formula	space group	functional	remark	result	experiment
sodium tetrafluoroaluminate	C2	r2SCAN meta-GGA	-	energy of formation -3.6 eV per atom	-
Al₂As₂MgTe₂	P3̄m1	r²SCAN+rVV10	-	field gradient Vzz at As 20.42 10²¹ V/m²; asymmetry η of the gradient at As 0.00; quadrupole resonance frequency of ⁷⁵As 76.78 MHz; quadrupole coupling of ⁷⁵As 153.55 MHz	-
antimony trioxide	Ama2	HSE06 hybrid DFT	-	computed band gap 4.1 eV	Sb2O3 (senarmontite, Fd-3m): band gap 4.2 eV
CsTaS3	P63/mmc	r2SCAN meta-GGA	-	net moment 0.0 μB per atom	-
DyRhBi	P-62m	DFT (PBEsol)	4f moments left out	net moment 0.0 μB per atom	-
Hg2Mo2O7	P-1	r²SCAN with independent particles and HSE06's gap, at 589 nm	-	birefringence at 589 nm, if that lies below the direct gap 0.477; refractive index at 589 nm, if that lies below the direct gap 2.56	-
HLiPd₂	I4/mmm	r2SCAN meta-GGA	-	energy of formation -0.3 eV per atom	-
Ba₃N₃Nb	P6₃/m	DFT (PBEsol)	-	density 5.46 g/cm³	-